[PBE+D3(BJ)] O3 Se3 W2 [Cmm2], under 0.5 GPa pressure: longest distance from O to its first shell of neighbours = 1.893 Å, change in volume = -3.926 %